Computed values

Compound  Symmetry  System  Functional  Remark  Result
c-Si  -  vanadium interstitial defect paired with substitutional gold, charge +1, spin 1/2, about C2v symmetry, nucleus: Si with 3 Si at 2.35 to 2.39 Å, 1 V at 2.43 Å and 1 Au at 2.46 Å, 2.43 Å from the atom with the most spin, mean of 2 alike  HSE  the ground state is unsure; may be spin-contaminated; the isotropic part lacks core polarization  ²⁹Si principal hyperfine coupling constant (smallest in magnitude) 72.2 MHz; intermediate-magnitude principal value of the ²⁹Si hyperfine tensor 77.1 MHz; ²⁹Si principal hyperfine coupling constant of largest magnitude 129 MHz
dissociation of adsorbed CH₃Br into adsorbed CH₃ and Br on Mo/N-terminated β-Mo₂N(001)  -  -  RPBE//rev-vdW-DF2  a structure isn't fully relaxed  E_a from the adsorbed reactant 0.46 eV; saddle-point energy with respect to the gaseous reactant 0.24 eV
protonolysis reaction RhCl(PF₃)₂(g) + H₂O₂(g) → Rh(OOH)(PF₃)₂(g) + HCl(g)  -  -  collision-limit rate theory on r²SCAN-D4//ωB97X-D3(BJ)  the same calculation in ωB97M-V missed its lab check on rates; no saddle was found, and the real rate may be far lower  upper limit to log₁₀ k at 100 °C (high-pressure limit, k in cm³ molecule⁻¹ s⁻¹) -12.1; upper limit to log₁₀ k at 200 °C (high-pressure limit, k in cm³ molecule⁻¹ s⁻¹) -11.8; upper limit to log₁₀ k at 300 °C (high-pressure limit, k in cm³ molecule⁻¹ s⁻¹) -11.5; upper limit to log₁₀ k at 400 °C (high-pressure limit, k in cm³ molecule⁻¹ s⁻¹) -11.3
Al(CH₃)₃* dissociation to Al(CH₃)₂* and CH₃* on the Al-terminated Al₃Ti(110) surface at a precoverage of 15.0 F nm⁻²  -  1.4 nm² surface supercell  harmonic transition-state theory on r²SCAN+rVV10//rev-vdW-DF2  the same calculation in rev-vdW-DF2 missed its lab check on clean surfaces' barriers; the layer has a lower arrangement that the search missed; the saddle has no imaginary mode on a rigid slab; the surface itself rearranges; may include a further rebuilding of the surface; any barrier to entering the layer is left out; the saddle is mainly another motion than the bond's breaking  log10 of the probability of reaction per impinging gas molecule at 300 °C, provided the layer does not block it -3.4
BAs (F-43m) with C on 3.12% of the B sites (1.1×10²¹ cm⁻³)  -  periodic array of neutral dopants, at the undoped r2SCAN lattice, no spin-orbit coupling  TASK on r²SCAN geometries  the same calculation in HSE06 missed its lab check; its carriers are neither clearly free nor bound  computed doping-induced band gap change between the host-like band edges -0.072 eV
HF₂⁻ attack on a ScF₂(H₂O)-NHSc(OH)₂(H₂O) cluster representing ScN with Sc–N bond rupture in aqueous medium  -  3 additional explicit water molecules, 1 M etchant, pathway in which the metal first binds the incoming group  LC-ωPBE-D3(BJ)/SMD//B3LYP-D4  this method missed its lab check; the metal has fewer neighbors than in many solids, so may react far more easily than its film; the metal may hold too few waters; ωB97M-V's barriers on metals are below measured ones; forms with a further bridge, which can be much lower, were left out  effective activation Gibbs energy at 25 °C (maximum rise above the lowest preceding minimum, reactants included) 43.6 kJ/mol; lg(k/s⁻¹) per bond from Eyring theory at 25 °C and c(etchant) = 1 mol/L 5.2
amorphous indium gallium zinc oxide with an atomic ratio of In:Ga:Zn = 10:1:1  -  O atom (of a hydroxyl; neighbours In at 2.17 Å (which has 6 O), In at 2.27 Å (5 O), Zn at 2.34 Å (5 O); H at 0.986 Å; 0.99 Å from the defect) at interstitial H (charge -1; as a hydroxyl; nearest metals Ga at 2.4 Å, In at 2.6 Å, In at 2.7 Å, In at 2.7 Å and In at 3.2 Å)  r²SCAN  not checked against measurements; a learned potential made the glass; metals trap two of the electrons, and in HSE06 such forms are almost never as stable as charge +1; includes a lasting rearrangement of the glass; without the cell's charged background, about 0.2 eV higher per unit of positive charge; with the core hole its sign may differ  ΔE_B(O 1s, initial state) with respect to the pristine-film O average 0.45 eV; initial-state O 1s core-level binding energy shift relative to the same atom in the defect-free structure 0.70 eV
Ti(0001) with 3.4 Br per nm² on its terrace  -  etch step *TiBr3 + *Br → TiBr4(g) (the Ti is an adatom, and takes Br from the terrace), 1.19 nm² cell  r²SCAN+rVV10  not checked against measurements; r2SCAN+rVV10's magnetism here may be an artefact; the saddle may be that of another motion  activation barrier from an intermediate 0.39 eV; E_TS − E_intermediate for the reverse step 0.40 eV; largest cumulative energy rise from any state to a later one on the reaction and desorption pathway 6.12 eV
SiO₂ on polar Al₀.₂₅Ga₀.₇₅N surfaces  -  added Si atom (bonded to 4 N at 1.72 to 1.97 Å; 1.6 Å into the Al0.25Ga0.75N from the interface at the metal face (0001) of Al0.25Ga0.75N) at a Ga dangling bond (backed by three N) with Si in place of the Ga (charge +2; 1.6 Å into the Al0.25Ga0.75N from the interface at the metal face (0001) of Al0.25Ga0.75N) in a stack  r²SCAN ΔSCF on HSE06 geometries  atoms' shifts narrowly missed their lab check; one small model of the interface; the frozen core made Si's shifts 12% too large in test molecules; includes this model's interface dipole  Si 2p binding energy shift relative to the average inside the defect-free amorphous SiO₂ 0.53 eV
amorphous InGaZnO4 with 6.9 OH per nm²  -  loss peak (mostly the O-H stretch of weakly hydrogen-bonded OH bonded to Ga and W) in the infrared difference spectrum (after less before, reacting groups only, field normal to the surface, 20 cm-1 line width) of the step O-H* + O-WF5* → (O)2WF4* + HF (earlier: WF6 binds at O-H and loses F as HF), 1.2 nm² cell  r²SCAN+rVV10  such values missed their lab check in r2SCAN+rVV10; one small patch, and a learned potential made the glass; the product may have lower forms  harmonic frequency 3648 cm^-1
transition state of the gas-phase protolysis Pt(CH3)CpCl2 + HCl → PtCpCl3 + CH4  -  singlet pathway  ωB97X-D3(BJ)  -  absolute value of the imaginary frequency 82 cm^-1; platinum–hydrogen interatomic distance for the additional bond joining the reactants 2.03 angstrom; Mayer bond order (MBO) of the additional Pt–H bond linking the reactants 0.17; Hirshfeld charge of the first reactant fragment 0.59 e
hydroxylated rutile SnO2(110), with 4.7 terminal OH and 4.7 bridging OH per nm²  -  etch step *Sn + *OH + HBr(g) → *Sn-Br + H2O(g) (HBr turning OH into H2O), 1.29 nm² cell  r²SCAN+rVV10  sensitive to the slab's thickness  ZPE correction to E_ads (before reaction) 0.04 eV; vibrational zero-point energy of the separated products relative to that of the separated reactants 0.05 eV
tantalum-doped R3m InGaZnO₄ with a dopant concentration of 1.4×10²¹ cm⁻³ (11.1% of the zinc sites)  -  gallium and zinc occupying different crystal layers, neutral dopant superlattice, r2SCAN cell parameters of the undoped host, site symmetry m (C_s), SOC excluded  r²SCAN  the same calculation in HSE06 missed its lab check; another form is close in energy, and other methods may prefer it  computed shift in band-gap energy when the undoped host is given as many electrons, balanced by a uniform positive background charge 0.009 eV; shift of the absorption edge to higher energy in the dopant-free host with the same number of extra electrons in jellium 1.902 eV; m*_opt (undoped host + jellium, same electron concentration) 0.632 m_0; unscreened plasma energy E_p of the undoped host with an equal conduction-electron density on a uniform positive background 2.44 eV
the gas-phase dissociative electron attachment e⁻ + Si(OMe)3(dmp) → Si(OMe)3⁻ + dmp  -  dmp: 3-dimethylaminopropyl  PBE0-D3(BJ)//ωB97X-D3(BJ)  not checked against measurements  thermochemical threshold at 0 K 2.54 eV
cyclohexa-1,3-diene on the Ir(100) surface  -  1.86 nm² cell, chd: 1,3-cyclohexadiene  optB88-vdW//rev-vdW-DF2  not checked against measurements; a forced packing, past saturation  mean adsorption energy per adsorbate at 3.2 per nm² (negative values mean binding) -2.11 eV; mean adsorption energy per adsorbate at 4.3 per nm² (negative values mean binding) -1.27 eV
wurtzite AlN  No. 186  Ca_Al-B_Al, charge +1, spin 1, about C1 symmetry, nucleus: Ca with 5 N at 2.18 to 2.92 Å, part of the defect, 2.92 Å from the atom with the most spin  DD-PBE0 on HSE06 geometries  -  quadrupole coupling constant e²qQ/h of ⁴³Ca -4.14 MHz; spin density integrated over the atom's Voronoi cell 0.048 electrons
fluorinated α-Al₂O₃(0001) with 10.2 F/nm²  -  reaction Al* + F* + Hacnac(g) → Al(acnac)* + HF(g) (acnac = 4-iminopent-2-en-2-olate) at a top Al atom (originally bonded to 3 F and 3 O), reconstructed surface, 1.37 nm² cell  HSE06-D3(BJ)//r²SCAN+rVV10  not checked against measurements; the surface has many rebuilt forms, and lower ones may exist  reaction energy for uptake of the ligand -2.01 eV
SnS-type Janus monolayer Sn₂SeTe having Sn–Se atoms on the top face and Sn–Te atoms on the bottom face  -  second-lowest form kept from a search in a 2×2 cell, on the polar form's lattice, space group Cm  r²SCAN+rVV10  not checked against measurements; only roughly relaxed, and may have returned to the polar or another known form  relative energy (polar phase set to zero) 31.00 meV per 4-atom cell; absolute electrostatic potential step across it 0.01 V; thickness measured from the bottom atomic plane to the top atomic plane 2.89 angstrom
Se-doped GaSb (F-43m, 2.7×10²⁰ cm⁻³, 1.56% of Sb sites substituted)  -  periodic doping, neutral charge state, lattice vectors held at pristine r2SCAN+rVV10 values, SOC off  r²SCAN  not checked against measurements  computed E_g (undoped host) 0.506 eV
Ta3B4  Immm  (110) top surface, current along [1-10], single crystal with fully diffuse surfaces  r²SCAN + a Boltzmann size-effect model  not checked against measurements; its bulk resistivity comes from a calculation that missed its lab check  295 K resistivity of a square nanowire, 5 nm × 5 nm cross-section 24.2 micro-ohm cm; 295 K resistivity of a square nanowire, 10 nm × 10 nm cross-section 16.6 micro-ohm cm; 295 K resistivity of a square nanowire, 20 nm × 20 nm cross-section 12.6 micro-ohm cm
Cl solute at the Σ9 (114)[1-10] STGB in bcc W  -  interstitial impurity, 4.69 impurity atoms per nm²  r²SCAN + Landauer transport  this method missed its lab check on pure metals' clean boundaries; the solute changed the boundary's structure; the functionals differ widely on the added resistance; may not be converged  solute-induced increase in specific grain boundary resistance 0.41 fΩ m²; area-specific resistance 1.74 fΩ m²; mean electron reflection probability 60.2 %; Landauer conductance per unit cross-sectional area 0.3462 ×10¹⁵ S/m²
HfSiO4  I41/amd  Ti on Hf's site next to a vacancy of O, charge 0  r²SCAN  such values missed their lab check  initial-state O 1s core-level binding energy shift relative to the pristine crystal for an atom 3.4 Å from the defect center 0.05 eV; initial-state O 1s BE shift vs. the perfect crystal (avg. of 2 atoms, 3.8 Å from defect center) 0.15 eV; initial-state O 1s core-level binding energy shift relative to the pristine crystal for an atom 4.8 Å from the defect center 0.15 eV
wurtzite GaN  No. 186  O_N-Fe_Ga, charge +1, spin 5/2, about Cs symmetry, nucleus: Fe with 3 N at 1.94 Å and 1 O at 2.03 Å, part of the defect and with the most spin  r²SCAN on HSE06 geometries  -  spin density integrated over the atom's Voronoi cell 4.007 electrons
bare In0.5Ga0.5As(110)  -  C atom (bonded to H and 2 O) of intact adsorbed HCOOH, coverage 0.69 per nm²  r²SCAN on r²SCAN+rVV10 geometries  the alloy is an ordered stand-in; less sure, as electrons probably drifted into a level that the hole pulls down  final-state partial charge on C from Bader analysis, including the charge of the core hole 0.43 e; ΔN_Bader of the adsorbate (core-hole state minus ground state, overestimates charge transfer) 0.74